Al₂Ga₃NP₄ (Cm) by DFT-r2SCAN => a-axis length 12.32 Å, lattice parameter b 3.738 Å, cell parameter along the c axis 9.131 Å
Y4Pt4GaSn (P4/m) by DFT-r2SCAN => computed band gap Eg 0.0 eV